Computed values

disilicon dinitride oxide in Cmc2_1, no. 36, nitrogen on the oxygen site complexed with oxygen on the nitrogen site, charge +1, spin 1/2, about C1 symmetry, nucleus: N with 3 Si at 1.71 to 1.73 Å, 2.76 Å from the atom with the most spin by r2SCAN on HSE06 geometries (remark: in a test radical the isotropic part was over 25% off the all-electron value) → ¹⁴N isotropic hyperfine coupling constant 2.30 MHz, ¹⁴N anisotropic hyperfine constant b (A∥ = a + 2b) 2.57 MHz
gaseous Ru(CO)(tBu-dad), name: carbonyl(1,4-di-tert-butyl-1,4-diazabutadiene)ruthenium by PBE0-D3(BJ)//ωB97X-D3(BJ) (remark: not checked against measurements; a ground state's spin is unsure) → VIE 6.24 eV, adiabatic ionization energy (rearranged cation) 5.96 eV, vertical first electron affinity 0.30 eV, electron affinity (adiabatic) 0.87 eV
α-cristobalite SiO2(101) surface with 4.9 single silanol groups per nm², band of the C-C stretch of CH bonded to two C and Mg (mixed with the bend of CH bonded to two C and Mg; the higher in wavenumber of 2 such; 2 modes per cell) at the reacting site after the step O-SiMe3* + MgCp2 → O-Mg(C5H5)* + Si(C5H5)Me3 (earlier: SiMe3(NMe2) binds at O-H and loses NMe2 as HNMe2), cell area 1.6 nm² by r2SCAN+rVV10 (remark: such values missed their lab check in r2SCAN+rVV10; the product may have lower forms) → intensity-weighted ⟨ν̃_harm⟩ 1375 cm^-1, vibrational wavenumber in the harmonic approximation with hydrogen exchanged for deuterium 1345 cm^-1
amorphous InGaZnO4 (cooled at 3 K/ps), O atom (neighbours Ga at 1.81 Å (which has 4 O), Zn at 1.94 Å (5 O), Zn at 1.99 Å (3 O); 2.85 Å from the defect) at an O vacancy (charge 0; the missing O was bonded to 1 In, 1 Ga and 1 Zn; nearest metals In at 1.7 Å, Zn at 2.0 Å, Ga at 2.1 Å, Zn at 2.8 Å and Ga at 3.1 Å), 1 eV broadening, energy scale calibrated to ZnO's measured peak by r2SCAN with half a core hole (remark: not checked against measurements; a learned potential made the glass; it may ionize in a larger cell) → O K-edge XANES peak height (absolute cross section, peak 1 of 3) 1.19 Mb, O K-edge absorption cross section at the 2nd of 3 peaks 0.81 Mb, O K-edge XAS peak height (absolute cross section, 3rd of 3 peaks) 0.57 Mb